When an In atom (bonded to 5 O; to 6 O without the defect; 2.56 Å from the defect) at an O vacancy (charge +2; the missing O was bonded to 3 In and 1 Zn; nearest metals In at 2.4 Å, In at 2.5 Å, In at 2.6 Å, Zn at 2.8 Å and In at 3.5 Å) in amorphous In-Ga-Zn-O (In:Ga:Zn = 3:1:2) is calculated with LAK on r2SCAN geometries (remark: such values missed their lab check, which had only other elements; a learned potential made the glass), the C_Q(¹¹⁵In) is -245 MHz.
We ran HSE06 on r2SCAN geometries on bulk Si (Fd-3m) containing Al_Si defects at a site fraction of 0.781% (3.9×10²⁰ cm⁻³) (periodically doped with neutral impurities, r2SCAN cell parameters from before doping, excluding SOC) (remark: this method missed its lab check) and found that its rigid-band m*_opt of the dopant-free host at matched hole concentration is 0.350 m_e and its unscreened intraband plasma energy ħω_p of the dopant-free host with the Fermi level rigidly shifted to the same hole density is 1.23 eV.
When an O atom (bonded to 2 In and 1 Zn at 1.94 to 2.23 Å) in amorphous InGaZnO4 with a low mass density of 5.24 g cm⁻³ (quenched structure 4, no defects) is calculated with HSE06 on r2SCAN geometries (remark: such values missed their lab check; a learned potential made the glass), the ¹⁷O QCC (C_Q) is 4.71 MHz.
When the vapor-phase conversion of TiI4 and Zn(C2H5)2 into Ti(C2H5)I3 and Zn(C2H5)I by exchange of ligands is calculated with r2SCAN-D4//ωB97X-D3(BJ) (remark: not checked against measurements), the enthalpy of reaction at 298 K is -29.4 kJ/mol.
We ran ωB97M-V//r2SCAN+rVV10 on the reaction O-VOCl2* + H2O → O-VOCl(OH)* + HCl (co-reactant's ligand exchange; following O-H* + VOCl3 → O-VOCl2* + HCl; the grafted V is bonded to one O of the surface) on α-cristobalite SiO2(101) with 4.9 single Si-OH groups per nm² (cell cross-section 1.63 nm² parallel to the surface) (remark: r2SCAN+rVV10 missed its lab check on barriers) and found that its activation energy from the adsorbed state is 0.81 eV, its TS energy vs. separated reactants is 0.19 eV, its reverse barrier height with respect to the products in their adsorbed state is 0.46 eV and its overall energy barrier including desorption (largest rise from any state to a later one) is 0.81 eV.
We ran scalar-relativistic Hartree-Fock on a pair of neutral Si atoms in vacuum (lowest-energy state found, zero impact parameter, as a function of c.m. collision energy) (remark: not checked against measurements) and found that its distance of closest approach at 1000 eV is 0.3929 angstrom and its distance of closest approach at 3000 eV is 0.2389 angstrom.
When the Σ3 (110)/(114)[1-10] asymmetric tilt grain boundary in bcc Ta is calculated with r²SCAN (remark: this method missed its lab check; may depend on the cell's size), the grain boundary formation energy is 1.08 J/m^2 and the interface excess volume per area is 0.15 angstrom.
When the H-transfer step from adsorbed CH3CH to the Mo(321) surface, CH3CH* → CH2CH* + H* is calculated with harmonic transition-state theory on RPBE//rev-vdW-DF2, the log10 k_fwd (s⁻¹) at 200 °C is 13.0, the log10 k_fwd (s⁻¹) at 300 °C is 13.1, the log10 k_fwd (s⁻¹) at 400 °C is 13.1 and the log10 of the backward rate constant in site⁻¹ s⁻¹ at 300 °C and unit coverages is 7.2.
When polar orthorhombic (Pca21) Hf0.5Zr0.5O2 with Y on 6.25% of the cation sites and compensating vacancies on 1.56% of the O sites ((111) film at 0% biaxial strain, one quasi-random Hf15Zr15Y2O63 cell) is calculated with LDA (remark: not checked against measurements), the a-axis lattice constant is 5.201 angstrom, the b-axis lattice constant is 5.015 angstrom and the unit-cell parameter c is 5.049 angstrom.
We ran transition-state theory on rev-vdW-DF2//r2SCAN+rVV10 on the reaction C3H9OSi* + H2 → C3H10OSi + H* at a full inhibitor layer of (diethylamino)trimethylsilane (bound by SiMe3(NEt2) + H* → SiC3H9* + C4H11N; 2.7 per nm²) on amorphous Al2O3 with 7.2 OH per nm² (1.11 nm² cell, gas at 10 Pa) (remark: r2SCAN+rVV10 missed its lab check on layers' densities and losses; one patch of a glass that a learned potential made; the slab has a lower form) and found that its log10 of the site-normalized net reaction rate in s⁻¹ at 150 °C, with competing channels neglected is -17.9, its log10 of the site-normalized net reaction rate in s⁻¹ at 250 °C, with competing channels neglected is -13.8, its log10 of the site-normalized net reaction rate in s⁻¹ at 350 °C, with competing channels neglected is -11.2 and its log10 of the site-normalized net reaction rate in s⁻¹ at 450 °C, with competing channels neglected is -9.3.
When the reaction MoCl5 → MoCl5* (between the inhibitors) at a full inhibitor layer of 1-hexyne (bound by BuCCH → C6H9* + ½ H2; 5.6 per nm²) on clean (100)-oriented TiN surface (cell footprint 1.78 nm²) is calculated with optB88-vdW//r2SCAN+rVV10 (remark: not checked against measurements; the adsorbed precursor is ionized, so this holds only at about one per cell; the inhibitors move aside, over an unknown barrier; the top may be a constrained point on the way into the layer), the activation barrier from the adsorbed state is 1.11 eV.
We ran CCSD(T)//ωB97X-D3(BJ) on the gas-phase dissociative electron attachment e⁻ + HfMeCl → HfCl⁻ + CH3 (remark: not checked against measurements; spin-contaminated) and found that its thermochemical threshold at 0 K is 2.61 eV.